DFT results

Compound  System  Functional  Remark  Result
CpH adsorbed on Si-terminated tetragonal MoSi2(112)  -  rev-vdW-DF2  -  ΔE$_{ZPE}$,ads 0.06 eV; adsorbate net charge from Bader charge analysis -1.06 e; ΔΦ upon adsorption (1 adsorbate per 1.24 nm²) -0.37 eV; highest harmonic vibrational frequency of the adsorbate 3108 1/cm
native-oxide model for ruthenium consisting of a disordered RuO$_2$ layer on Ru(0001) with 3.8 OH per square nanometre  MoCl5 adsorbed on a full inhibitor layer of (dimethylamino)trimethylsilane (bound by SiMe3(NMe2) + H* → SiC3H9* + C2H7N; 2.5 per nm²), simulation cell cross-section 1.57 nm²  r2SCAN+rVV10  not checked against measurements; one patch of a glass that a learned potential made  ΔE$_{ads}$ for the molecularly adsorbed state (negative = stable) -0.71 eV
Mo(110)-(2×1) with 0.5 ML of O in threefold hollow sites  Al atom (in AlCl2; bonded to 2 Cl, and to 2 O of the surface) of reacted AlCl3 (split into AlCl2 (on O) and Cl (on Mo)), adsorbed at an areal density of 0.89/nm²  r2SCAN+rVV10  other products may be lower  shortest Al–Cl bond length 2.08 Å; longest Al-Cl bond distance 2.12 Å; distance from Al to the nearest surface O atom 1.81 Å; longest Al–O(surf) bond length 1.82 Å; height above the topmost non-hydrogen atom of the adsorbate-free surface 1.4 Å
free-standing (110) slab of tetragonal (P42/nmc) Hf$_{0.5}$Zr$_{0.5}$O$_2$ with 6 cation layers  hkl relative to a 3.6 Å × 3.6 Å × 5.2 Å cell, alternating Hf and Zr cation planes, each surface covered with 2 H$_2$O per 26 Å² cell  LDA on r2SCAN+rVV10 geometries  the same calculation in r2SCAN+rVV10 missed its lab check; it may have no barrier to the lower form; only metastable  surface energy (mean of both faces, relative to the crystal and free H2O at 0 K) -0.7 J/m2; adsorption energy per H$_2$O relative to the bare film (negative if favorable) -2.327 eV
an O vacancy in a stack of amorphous Al2O3 between Ru(0001) electrodes  9.4 Å from the electrode's outer plane at interface 1, in the amorphous Al2O3, at a site bonded to 4 Al, 10.5×10¹³ per cm²  HSE06  one site in one model; includes a wider rearrangement of the stack; a lone defect's would differ; run without spin; not checked against measurements  E$_f$ at the electrode's E$_F$ (O$_2$ molecule reference) 3.56 eV; O scavenging energy, site to electrode interstitial (negative if favorable) 4.66 eV; energy to move O from this site to the nearer interface (negative if favorable) 0.53 eV
rearranged form of fluorinated rutile TiO2(110), with terminal F and bridging F, after replacing 1.7 O per nm² by 2 F each  reaction O(surface) + 2 HF(g) → 2 F(surface) + H2O(g), 1.15 nm^2 surface supercell  RPBE//r2SCAN+rVV10  not checked against measurements; a rebuilt layer, which a real surface needn't reach; sensitive to the slab's thickness  average ΔE of reaction over the coverage range from zero to the present coverage -0.88 eV; avg. reaction energy, initial coverage 0.9 nm⁻², final coverage as stated -1.05 eV
gas-phase dissociation mmp → CH3OCH2C(CH3)2 + O  parent molecule: 1-methoxy-2-methyl-2-propoxyl radical  PBE0-D3(BJ)//ωB97X-D3(BJ)  not checked against measurements  bond dissociation energy (BDE) at 0 K 3.92 eV
antiparallel (AP) bilayer SnS$_2$ at 50% of the sliding displacement from AbC/AcB to AbC/BaC  stacking read from the bottom up, capitals denote anions, electrostatically doped in a symmetric double-gate geometry, carrier temperature 300 K, ions clamped  rev-vdW-DF2  not checked against measurements  electronic free energy relative to AbC AcB stacking with 3×10¹³ holes per cm² 19.18 meV per unit cell; electronic free energy relative to AbC AcB stacking with 1×10¹³ holes per cm² 19.30 meV per unit cell; electronic free energy relative to AbC AcB stacking with 0.3×10¹³ holes per cm² 19.26 meV per unit cell; electronic free energy relative to AbC AcB stacking with no carriers 19.23 meV per unit cell; electronic free energy relative to AbC AcB stacking with 0.3×10¹³ electrons per cm² 18.95 meV per unit cell; electronic free energy relative to AbC AcB stacking with 1×10¹³ electrons per cm² 18.35 meV per unit cell